ordered Ge₀.₅Si₂.₅C in Pmm2, no. 25, uniaxial strain ∥ [100]: +3.6%, transverse dimensions constant by HISS (remark: without LO-TO splitting) => highest-frequency Γ mode without LO–TO splitting 700 cm^-1
Ga₂AlP₂Sb in I4̄m2, no. 119 by SCAN => E_f -0.39 eV atom⁻¹
CsNaPH in P3m1, no. 156, at 1 gigapascals by PBEsol+D4 (remark: without LO-TO splitting) => highest-frequency Γ mode without LO–TO splitting 2153 cm^-1
Nb₂VC₃ in P4/mmm, no. 123 by PET-OMat-S (machine-learned potential) (remark: without LO-TO splitting) => highest-frequency Γ mode without LO–TO splitting 728 cm^-1
Rb2CaThO4 in P2/m by r²SCAN+rVV10 => E_f -2.90 eV atom⁻¹
Tl₃VO₄ in Imm2, no. 44 by PBEsol => minimum optical phonon frequency ω_min at the Γ point (imaginary modes negative) 22.11 cm^-1, mean electronic dielectric constant ε_∞ 5.829, directionally averaged long-wavelength refractive index 2.414
LiZn2AlO4 in I-42m by r²SCAN => cell length a 4.484 Å, unit-cell parameter c 8.699 Å, mass density 4.342 g/cc, mean nearest-neighbour distance 1.849 Å
MoSeTe in P3̄m1, no. 164 by optB88-vdW => density of states within about 0.2 eV of the Fermi energy 0.466 states/eV per atom
Ag₂HgGeSe₂Te₂ in Fmm2, no. 42, -1.5% [100] uniaxial strain by SG4 => energy relative to the unstrained structure 0.669 meV atom⁻¹, σ (uniaxial, tension positive) -0.483 GPa
Co₂NiAl in P4/mmm, no. 123 by OFR2 (remark: doubtful: the cell and its end members may not have kept one structure) => mixing enthalpy with respect to Pm3̄m Ni₃Al and Pm3̄m Co₃Al -0.882 meV atom⁻¹
Sc₂InYN₄ in Cm, no. 8 by GW (G0W0 from HSE06) => computed E_g (direct) 2.578 eV
GaCl in C2/m, no. 12, shear strain of +2.4% between the [100] and [010] directions by r²SCAN+D3(BJ) => energy relative to the unstrained structure 0.725 meV atom⁻¹, tangential stress 0.357 GPa